mBEEF run on ordered Ba0.5Ca0.5Au5 (Pmmm, no. 47), neutral Au vacancy (V_Au) (site 1 of 5), 24-atom cell finished: average DOS within approximately ±0.4 eV of the Fermi level = 0.322 states/eV per atom
r2SCAN meta-GGA run on Ir3Co (C2/m) finished: average DOS within approximately ±0.4 eV of the Fermi level = 0.959 states/eV per atom, spin polarization near E_F = -17.28 %, highest spin moment of any atom = 1.867 μB
DFT-LDA run on AlSc6Mg5 (Cmmm, no. 65), neutral H at an interstitial site (H_i), 36-atom cell finished: average DOS within approximately ±0.4 eV of the Fermi level = 0.936 states/eV per atom
DFT (PBEsol) run on Ir3Cr (Pm-3m, no. 221), Ta substitutional on Ir (Ta_Ir), 1 in 24 finished: average DOS within approximately ±0.4 eV of the Fermi level = 0.791 states/eV per atom, spin polarization near E_F = 31.53 %, net spin magnetization integrated over the cell = 9.571 μB, highest spin moment of any atom = 1.637 μB
HISS run on Hf2B3 (Cmcm, no. 63), Al substitutional on B (Al_B) (site 3 of 3), 1 in 30 finished: average DOS within approximately ±0.4 eV of the Fermi level = 0.176 states/eV per atom
HSE06 hybrid DFT run on SnPd2Y (P63/mmc, no. 194), neutral Sn on the Pd site (Sn_Pd), 32-atom cell finished: average DOS within approximately ±0.4 eV of the Fermi level = 0.376 states/eV per atom
r2SCAN meta-GGA run on PuIr2 (Fd-3m), Ta substituting for Pu, 1 in 8 finished: average DOS within approximately ±0.4 eV of the Fermi level = 1.429 states/eV per atom, spin polarization near E_F = 53.65 %, net spin magnetization integrated over the cell = 33.47 μB, highest spin moment of any atom = 4.979 μB
DFT-LDA run on cubic Laves phase Cr2Nb, In substitutional on Nb (In_Nb), 1 in 8 finished: average DOS within approximately ±0.4 eV of the Fermi level = 0.984 states/eV per atom
optB88-vdW run on Zr3TiC2Sn2 (P3m1, no. 156) finished: average DOS within approximately ±0.4 eV of the Fermi level = 0.442 states/eV per atom
SOGGA run on Ti2CaO4 (Cmcm, no. 63) finished: average DOS within approximately ±0.4 eV of the Fermi level = 0.419 states/eV per atom
HSE06 hybrid DFT run on Y3LaAs4 (Cmmm, no. 65), neutral Y on the La site (Y_La), 32-atom cell finished: average DOS within approximately ±0.4 eV of the Fermi level = 0.061 states/eV per atom
r2SCAN meta-GGA run on Ni6Sb (P4/mmm) finished: average DOS within approximately ±0.4 eV of the Fermi level = 0.985 states/eV per atom, spin polarization near E_F = -58.47 %, highest spin moment of any atom = 0.896 μB